compound & case & functional & remark & result \\
\hline
bare Mo(110) & reaction Et2S → C4H9S* + H* (by C-H scission; Et2S = diethyl sulfide), 1.12 nm² cell & r2SCAN+rVV10 & not checked against measurements & reaction energy with the products still adsorbed and the surface annealed, referenced to the separated reactants -2.85 eV \\
methylated a-SiO2 slab modeling SiOCH, bearing 2.8 Si-CH3 groups and 1.4 OH groups per nm² & reaction O-H* + Si3H8 → O-SiH(SiH3)2* + H2, simulation cell cross-section 1.45 nm² & HSE06-D3(BJ)//r2SCAN+rVV10 & not checked against measurements; one patch of a glass that a learned potential made; the slab may have a lower form & energy change of reaction from isolated reactants to adsorbed products -1.12 eV; energy of the separated products relative to the separated reactants -1.05 eV; by-product desorption energy 0.08 eV \\